Simulation summary

| formula | space group | case | functional | remark | result |
|---|---|---|---|---|---|
| CsRbMg₃SiAs₄ | #3 | - | r²SCAN | - | E_f -0.72 eV/atom |
| Sn3S4Se2 | C2/m | -4.5% uniaxial strain along [010] | r2SCAN+D3(BJ) | - | unit-cell parameter a 14.06 angstrom; unit cell dimension b 3.549 angstrom; c-axis length 8.877 angstrom; ρ_calc 4.999 g cm⁻³; mean distance to the closest neighbouring atom 2.577 angstrom; shortest Se–neighbor distance in the first coordination shell 2.645 angstrom |
| In₂B₂NSb₃ | #156 | - | r²SCAN | - | ρ_calc 6.055 g cm⁻³; mean distance to the closest neighbouring atom 2.217 angstrom; unit-cell parameter a 3.578 angstrom; c-axis length 15.60 angstrom; average B-site bond length (4 nearest neighbors) 2.236 angstrom |
| TiV₅C₄N₂ | #5 | - | SOGGA11 | - | DOS within ~0.4 eV of EF 0.635 states/eV per atom; enthalpy of mixing ΔH_mix from the Immm end members Ti₃C₂N and V₃C₂N 2.151 meV/atom |
| MnCo₃Ni | #8 | - | MEAM (force field) | - | volume per atom 11.2 Å^3/atom |
| SnPbScI₇ | #8 | - | PET-OMAD-S (machine-learned potential) | without LO-TO splitting | maximum zone-center phonon frequency (no LO-TO splitting) 224 cm⁻¹ |
| NaLuAs₂O₆ | #146 | - | WC | - | E_f -1.82 eV/atom |
| RaAuSF | #129 | - | HSE | - | E_f -1.92 eV/atom |
| La₃Sb₂Se | #164 | - | PET-OMat-S (machine-learned potential) | - | bulk modulus B0 56 GPa |
| ordered In₀.₅Ga₀.₅S | #31 | - | PBEsol+D3(BJ) | doubtful: it includes the strain energy of another functional's geometry | enthalpy of mixing ΔH_mix from the Pnnm end members InS and GaS 5.791 meV/atom |
| ordered Zr₀.₂₅Ti₀.₇₅S₂ | #166 | - | GFN1-xTB (tight binding) | without LO-TO splitting | maximum zone-center phonon frequency (no LO-TO splitting) 343 cm⁻¹ |
| Rb₂HfIBr₅ | #107 | under +0.75% shear between [110] and [001] | vdW-DF3-opt1 | - | strain energy per atom 0.061 meV/atom; shear stress 0.084 GPa |
| ordered Ca₂NBr₀.₅I₀.₅ | #166 | - | PET-MAD-S 1.6 (machine-learned potential) | - | volume per atom 21.6 Å^3/atom |
| Hf₂VSi₂Ge | #65 | - | r2SCAN+rVV10 | - | volume per atom 16.1 Å^3/atom |
| SrMgZn₂Ge₂ | #164 | (0001) plane strained biaxially by -2.4%, remaining dimensions unchanged | r²SCAN | - | lowest ω_opt(Γ) (< 0 if imaginary) 56.26 cm⁻¹ |
| ordered Ge₀.₅Si₀.₅C | #160 | P = 5 GPa | GFN1-xTB (tight binding) | - | volume per atom 11.9 Å^3/atom |
| HfZr3Cl8 | R3m | - | rVV10 | - | lowest ω_opt(Γ) (< 0 if imaginary) 118.8 cm⁻¹ |
| CsRbNaAlH₆ | #216 | (001) plane strained biaxially by +1%, remaining dimensions unchanged | GGA-PBEsol | without LO-TO splitting | maximum zone-center phonon frequency (no LO-TO splitting) 1427 cm⁻¹ |
| ordered AgAlS₀.₅Se₁.₅ | #5 | - | r²SCAN | - | lowest ω_opt(Γ) (< 0 if imaginary) 26.26 cm⁻¹; orientationally averaged electronic relative permittivity εr,∞ 5.898; directionally averaged long-wavelength refractive index 2.429 |
| PtZnIn | #216 | - | HSE | - | volume per atom 19.9 Å^3/atom |
| MgScInSi | #47 | in the MgScInAl lattice | HSE12s | - | DOS within ~0.2 eV of EF 0.386 states/eV per atom; average Fermi velocity 6.935 10⁵ m/s |
| BaMg2SeS2 | Immm | +3% uniaxial strain along [001] | PET-OMat-S+D3(BJ) (machine-learned potential) | - | volume per atom 24.0 Å^3/atom |
| Mn₂Ge | #194 | under +1.5% shear between [0001] and [112̄0] | r2SCAN+rVV10 | - | DOS within ~0.2 eV of EF 0.468 states/eV per atom; spin polarisation near the Fermi level -14.12 %; largest on-site spin moment 3.420 μB; strain energy per atom 0.563 meV/atom; shear stress 0.882 GPa |
| ordered NaGaS₁.₅Se₀.₅ | #160 | - | vdW-DF3-opt2 | doubtful: it includes the strain energy of another functional's geometry | E_f -0.28 eV/atom |